alpha-silver gallate (#166); r²SCAN+rVV10; shear modulus μ 48 GPa; elastic modulus (E) 132 GPa
Y4RuGe8 (P-1); DFT (r2SCAN); shear modulus μ 58 GPa; elastic modulus (E) 142 GPa
Sc$_{3}$ZrC$_{3}$O (#221); DFT (r2SCAN); shear modulus μ 139 GPa; elastic modulus (E) 335 GPa
Re$_{3}$CoOs (#38); DFT (r2SCAN); shear modulus μ 185 GPa; elastic modulus (E) 474 GPa
TiSnS$_{4}$ (#164); r²SCAN+rVV10; shear modulus μ 25 GPa; elastic modulus (E) 62 GPa
Ba$_{2}$FeSbS$_{5}$ (#62); r²SCAN+rVV10; shear modulus μ 20 GPa; elastic modulus (E) 49 GPa
Au3AsS3 (P-3m1); r²SCAN+rVV10; shear modulus μ 3 GPa; elastic modulus (E) 10 GPa
TlSbO$_{2}$ (#15); DFT (r2SCAN); shear modulus μ 14 GPa; elastic modulus (E) 33 GPa
AgBe2AlTe4 (I-4); r²SCAN+rVV10; shear modulus μ 27 GPa; elastic modulus (E) 71 GPa
Cs$_{5}$SnBi$_{2}$P (#14); r²SCAN+rVV10; shear modulus μ 8 GPa; elastic modulus (E) 20 GPa
orthorhombic lanthanum gallium oxide; DFT (r2SCAN); shear modulus μ 89 GPa; elastic modulus (E) 229 GPa
K2US4 (I4/mmm); DFT (r2SCAN); shear modulus μ 14 GPa; elastic modulus (E) 38 GPa